{"compound": "gaseous CoCl(CO)", "system": "name: carbonylchlorocobalt", "method": "binary-encounter-Bethe (BEB) theory on Hartree-Fock orbitals with an ωB97M-V threshold", "remark": "not checked against measurements", "electron-impact ionization rate coefficient (Maxwellian electrons, kT = 2 eV) [m³/s]": 2.2e-16, "electron-impact ionization rate coefficient (Maxwellian electrons, kT = 3 eV) [m³/s]": 1.7e-15, "electron-impact ionization rate coefficient (Maxwellian electrons, kT = 5 eV) [m³/s]": 1.1e-14}
{"compound": "gaseous WF5(SH)", "system": "name: pentafluoro(sulfanyl)tungsten", "method": "binary-encounter-Bethe (BEB) theory on G0W0 levels//ωB97X-D3(BJ)", "remark": "not checked against measurements", "electron-impact ionization rate coefficient (Maxwellian electrons, kT = 2 eV) [m³/s]": 1.1e-16, "electron-impact ionization rate coefficient (Maxwellian electrons, kT = 3 eV) [m³/s]": 1.2e-15, "electron-impact ionization rate coefficient (Maxwellian electrons, kT = 5 eV) [m³/s]": 1e-14, "electron-impact ionization rate coefficient (Maxwellian electrons, kT = 10 eV) [m³/s]": 6.7e-14}